{"compound": "Pt(MeCp)Me3 adsorbed on bare NiAl(110)", "system": "coverage 1.08 per nm², intact", "method": "r2SCAN+rVV10", "shortest nonbonded H···Ni distance between adsorbate H and surface Ni [angstrom]": 2.74, "largest Δd(Pt-C) on adsorption [angstrom]": 0.024, "maximum adsorption-induced C–C bond length change [angstrom]": 0.012}